Calculated properties

With HSE06 on r2SCAN geometries, we obtain for an O atom (neighbours Ga at 1.83 Å (which has 4 O), Ga at 1.84 Å (4 O), In at 2.18 Å (2 O); 3.45 Å from the defect) at an O vacancy holding one H (charge -1; as H on metal; the missing O was bonded to 2 In and 1 Ga; nearest metals Ga at 1.6 Å, In at 2.4 Å, In at 2.5 Å, Ga at 3.2 Å and Ga at 3.4 Å) in amorphous In-Ga oxide (In:Ga = 1:2) (remark: such values missed their lab check; a learned potential made the glass; metals trap two of the electrons, and in HSE06 such forms are almost never as stable as charge +1; includes a lasting rearrangement of the glass) a ¹⁷O quadrupole coupling constant (C_Q) of 5.79 MHz and an EFG asymmetry parameter η of 0.46.
Calculations on an O atom (bonded to 4 In; 2.88 Å from the defect) at an O vacancy holding one H (charge -1; as H on metal; the missing O was bonded to 3 In; nearest metals In at 2.0 Å, In at 2.1 Å, In at 2.3 Å, In at 3.1 Å and In at 3.3 Å) in amorphous indium gallium zinc oxide with an atomic ratio of In:Ga:Zn = 4:1:1 with LAK on r2SCAN geometries (remark: such values missed their lab check; a learned potential made the glass; metals trap two of the electrons, and in HSE06 such forms are almost never as stable as charge +1; includes a lasting rearrangement of the glass) yield a ¹⁷O quadrupole coupling constant (C_Q) of 1.61 MHz.